Computed values

[Boltzmann transport at a constant relaxation time (r2SCAN's bands fitted to HSE06's, with spin-orbit coupling)] LiCuO (space group #139), temperature: 600, bands: hse06, doping: 21: thermoelectric power for 10²¹ electrons/cm³ at 600 K assuming a constant relaxation time = -59 μV K⁻¹, inertial (conductivity) effective mass at 10²¹ electrons/cm³ and 600 K = 0.78 m₀, N_v*K* (n-type, n = 10²¹ cm⁻³, T = 600 K) = 1.5, (S²σ)_max for electron doping (CRTA, τ = 10 fs, T = 600 K) = 17.3 μW/(cm K²), maximum n-type power factor along the best axis at 600 K (τ = 10 fs) = 18.9 μW/(cm K²), n-type power factor anisotropy at 600 K (best-axis peak over worst-axis value at the same doping) = 1.1
[Boltzmann transport at a constant relaxation time (r2SCAN's bands fitted to HSE06's, with spin-orbit coupling)] TiTa2SbTe6 (space group #42), temperature: 600, bands: hse06, doping: 21: thermoelectric power for 10²¹ electrons/cm³ at 600 K assuming a constant relaxation time = -58 μV K⁻¹, inertial (conductivity) effective mass at 10²¹ electrons/cm³ and 600 K = 1.03 m₀, N_v*K* (n-type, n = 10²¹ cm⁻³, T = 600 K) = 0.9, (S²σ)_max for electron doping (CRTA, τ = 10 fs, T = 600 K) = 23.2 μW/(cm K²), maximum n-type power factor along the best axis at 600 K (τ = 10 fs) = 26.5 μW/(cm K²), n-type power factor anisotropy at 600 K (best-axis peak over worst-axis value at the same doping) = 1.5
[Boltzmann transport at a constant relaxation time (r2SCAN's bands fitted to HSE06's, with spin-orbit coupling)] K2SbAsS4 (space group #7), temperature: 600, bands: hse06, doping: 21: thermoelectric power for 10²¹ electrons/cm³ at 600 K assuming a constant relaxation time = -122 μV K⁻¹, inertial (conductivity) effective mass at 10²¹ electrons/cm³ and 600 K = 1.12 m₀, N_v*K* (n-type, n = 10²¹ cm⁻³, T = 600 K) = 2.9, (S²σ)_max for electron doping (CRTA, τ = 10 fs, T = 600 K) = 37.7 μW/(cm K²), maximum n-type power factor along the best axis at 600 K (τ = 10 fs) = 52.0 μW/(cm K²), n-type power factor anisotropy at 600 K (best-axis peak over worst-axis value at the same doping) = 2.8
[Boltzmann transport at a constant relaxation time (r2SCAN's bands fitted to HSE06's, with spin-orbit coupling)] TiSe3 (space group #11): thermoelectric power for 10²¹ electrons/cm³ at 600 K assuming a constant relaxation time = -112 μV K⁻¹, hole transport effective mass at 600 K and a carrier density of 10²¹ cm⁻³ = 0.93 m₀, thermoelectric power for 10²¹ holes/cm³ at 600 K assuming a constant relaxation time = 75 μV K⁻¹, n-type power factor anisotropy at 600 K (best-axis peak over worst-axis value at the same doping) = 63.5, best-to-worst-axis S²σ ratio at 600 K, at the hole concentration that maximizes the best-axis S²σ = 49.3, N_v*K* (n-type, n = 10²¹ cm⁻³, T = 600 K) = 10.2
[Boltzmann transport at a constant relaxation time (r2SCAN's bands fitted to HSE06's, with spin-orbit coupling)] β-PtO2 (space group Pnnm), temperature: 600, bands: hse06, doping: 21: thermoelectric power for 10²¹ electrons/cm³ at 600 K assuming a constant relaxation time = -209 μV K⁻¹, inertial (conductivity) effective mass at 10²¹ electrons/cm³ and 600 K = 1.40 m₀, N_v*K* (n-type, n = 10²¹ cm⁻³, T = 600 K) = 7.1, (S²σ)_max for electron doping (CRTA, τ = 10 fs, T = 600 K) = 87.8 μW/(cm K²), maximum n-type power factor along the best axis at 600 K (τ = 10 fs) = 97.0 μW/(cm K²), n-type power factor anisotropy at 600 K (best-axis peak over worst-axis value at the same doping) = 1.2
[Boltzmann transport at a constant relaxation time (r2SCAN's bands fitted to HSE06's, with spin-orbit coupling)] Cs2TiTe3 (space group Cmcm), temperature: 600, bands: hse06, doping: 21: thermoelectric power for 10²¹ electrons/cm³ at 600 K assuming a constant relaxation time = -30 μV K⁻¹, inertial (conductivity) effective mass at 10²¹ electrons/cm³ and 600 K = 1.16 m₀, N_v*K* (n-type, n = 10²¹ cm⁻³, T = 600 K) = 0.3, (S²σ)_max for electron doping (CRTA, τ = 10 fs, T = 600 K) = 22.1 μW/(cm K²), maximum n-type power factor along the best axis at 600 K (τ = 10 fs) = 66.1 μW/(cm K²), n-type power factor anisotropy at 600 K (best-axis peak over worst-axis value at the same doping) = 687.4
[Boltzmann transport at a constant relaxation time (r2SCAN's bands fitted to HSE06's, with spin-orbit coupling)] CsScSe2 (space group #166), temperature: 600, bands: hse06, doping: 21: thermoelectric power for 10²¹ electrons/cm³ at 600 K assuming a constant relaxation time = -81 μV K⁻¹, inertial (conductivity) effective mass at 10²¹ electrons/cm³ and 600 K = 0.64 m₀, N_v*K* (n-type, n = 10²¹ cm⁻³, T = 600 K) = 3.2, (S²σ)_max for electron doping (CRTA, τ = 10 fs, T = 600 K) = 32.5 μW/(cm K²), maximum n-type power factor along the best axis at 600 K (τ = 10 fs) = 38.0 μW/(cm K²), n-type power factor anisotropy at 600 K (best-axis peak over worst-axis value at the same doping) = 1.8
[Boltzmann transport at a constant relaxation time (r2SCAN's bands fitted to HSE06's, with spin-orbit coupling)] RaBa2PbTe4 (space group #65), temperature: 600, bands: hse06, doping: 21: thermoelectric power for 10²¹ electrons/cm³ at 600 K assuming a constant relaxation time = -52 μV K⁻¹, inertial (conductivity) effective mass at 10²¹ electrons/cm³ and 600 K = 0.89 m₀, N_v*K* (n-type, n = 10²¹ cm⁻³, T = 600 K) = 1.0, (S²σ)_max for electron doping (CRTA, τ = 10 fs, T = 600 K) = 15.3 μW/(cm K²), maximum n-type power factor along the best axis at 600 K (τ = 10 fs) = 33.9 μW/(cm K²), n-type power factor anisotropy at 600 K (best-axis peak over worst-axis value at the same doping) = 10.0